DFT results

With r2SCAN on r2SCAN+rVV10 geometries, we obtain for a surface Mo atom (bonded to 2 H and 10 Mo; 0.1 Å above the adsorbate-free surface's top heavy atom) beside intact adsorbed H2 on adsorbate-free Mo(110) (areal coverage of 0.89 per square nanometer) (remark: at best metastable, as a reacted form is lower) a ground-state partial charge on Mo from Bader analysis of 0.08 e and a Bader charge of Mo with the core hole (hole charge included) of -0.37 e.